Computed values

Formula; Symmetry; Case; Theory; Remark; Result
thallium lead triiodide; Pnma; -; PBEsol; -; harmonic average of the effective mass of holes over crystal directions 0.698 m0
C4H9NO4Se; Pc; at 3 GPa; r2SCAN+D3(BJ); -; harmonic average of the effective mass of holes over crystal directions 1.521 m0
CB4Cl6O; R3m; at 1.5 GPa; rVV10; doubtful; harmonic average of the effective mass of holes over crystal directions 5.349 m0
AgLiCdSiS4; I-4; -; GAM; -; harmonic average of the effective mass of holes over crystal directions 1.268 m0
SnPt2S3Se3; Cm; -; r2SCAN-L; -; harmonic average of the effective mass of holes over crystal directions 0.379 m0
Rb3AuGe4; Pmmn; on the lattice of Cs3AuGe4; LDA; doubtful; harmonic average of the effective mass of holes over crystal directions 0.363 m0
copper(I) dicyanamide; Cmcm; -; r2SCAN+D3(BJ); doubtful; harmonic average of the effective mass of holes over crystal directions 1.018 m0
C10H10Br2N2; P-1; at 2 GPa; r2SCAN+D3(BJ); doubtful; harmonic average of the effective mass of holes over crystal directions 2.583 m0
CaZnO2; Pmmn; -; optB88-vdW; -; harmonic average of the effective mass of holes over crystal directions 0.890 m0
TlCdCrI6; P312; -; LDA; -; "harmonic average of the effective mass of holes over crystal directions 0.674 m0; largest on-site spin moment 2.729 μB; magnetocrystalline anisotropy energy (positive for an easy axis) -0.059 meV atom⁻¹; uniaxial magnetocrystalline anisotropy constant Ku (positive for easy axis) -0.266 MJ/m³; orbital contribution to the magnetic moment of the most magnetic element 0.085 μB"
Mg2Pb3S3Se2; Imm2; +2% biaxial strain in the (001) plane, other dimensions held; PBEsol; -; "harmonic average of the effective mass of holes over crystal directions 0.267 m0; strain-induced change in total energy 7.590 meV atom⁻¹; average in-plane normal stress (+ tensile, − compressive) 2.511 GPa"
CaPbY4O8; F-43m; -; MS1; -; harmonic average of the effective mass of holes over crystal directions 1.954 m0
CsHgCoH6; P312; at 3 GPa; optB86b-vdW; doubtful; harmonic average of the effective mass of holes over crystal directions 8.371 m0
K2BaCd2Te4; C2/m; -; PBEsol; doubtful; harmonic average of the effective mass of holes over crystal directions 0.657 m0
Cd3Zn2STe4; Cm; at 3 GPa; GLLB-SC; -; harmonic average of the effective mass of holes over crystal directions 0.242 m0
AuGaSTe; Cc; -; EV93; -; harmonic average of the effective mass of holes over crystal directions 0.672 m0
CSe; Pnma; -; rev-vdW-DF2; -; harmonic average of the effective mass of holes over crystal directions 1.856 m0
Ga4AlPN6; R3; on the lattice of Ga4AlBN6; r2SCAN; doubtful; harmonic average of the effective mass of holes over crystal directions 4.609 m0
Na2ZnBr4; Cmmm; -1% biaxial strain in the (001) plane; PBEsol; doubtful; harmonic average of the effective mass of holes over crystal directions 1.164 m0
N; Immm; at 3 GPa; LDA; doubtful; harmonic average of the effective mass of holes over crystal directions 3.343 m0
C7H8O2Te; P-1; at 1 GPa; HSE06+D3(BJ); doubtful; harmonic average of the effective mass of holes over crystal directions 1.586 m0
indium sesquioxide; Cmc2_1; +3% biaxial strain in the (001) plane; r2SCAN; doubtful; harmonic average of the effective mass of holes over crystal directions 2.686 m0
Na2Sb2TeSe3; P1; -; r2SCAN; doubtful; harmonic average of the effective mass of holes over crystal directions 0.491 m0
BeHg2SSe2; Cmc2_1; -; PBEsol; -; "harmonic average of the effective mass of holes over crystal directions 0.120 m0; G_VRH 23.04 GPa; Hill Young's modulus EH 61.59 GPa; Poisson's ratio from the Hill-averaged bulk and shear moduli 0.337; polycrystalline P-wave velocity 3.590 km/s"